DFT (PBEsol) predicts that Al7Co2Fe2 (space group C2/m) has a density of states within about 0.4 eV of the Fermi level of 0.601 states/eV per atom, a spin polarisation near the Fermi level of -13.85 % and a largest spin moment on one atom of 0.933 μB.